{"compound": "chlorinated (-111) facet of m-HfO2 carrying 9.2 Cl per square nanometre", "system": "top Hf atom (originally bonded to 4 O and 3 Cl) carrying 4 OCH3 (the surface has 4 Cl fewer), 1.31 nm² slab cell", "method": "r²SCAN+rVV10", "remark": "a state may be metastable; includes the strain of a crowded layer", "QTAIM charge of the Hf atom [e]": 2.63, "total ligand charge from Bader analysis [e]": -2.58, "outward displacement of the Hf atom [Å]": 2.58, "length of the shortest bond between Hf and a surface atom [Å]": 2.22, "CN of Hf to the surface (remaining bonds, excluding ligands)": 1}
{"compound": "HfF4(100) slab", "system": "top Hf atom (originally bonded to 6 F) carrying 2 CF3COO (the surface has 2 F fewer), 1.52 nm² slab cell", "method": "r²SCAN+rVV10", "QTAIM charge of the Hf atom [e]": 2.90, "total ligand charge from Bader analysis [e]": -1.38, "outward displacement of the Hf atom [Å]": -0.01, "length of the shortest bond between Hf and a surface atom [Å]": 2.05, "CN of Hf to the surface (remaining bonds, excluding ligands)": 5}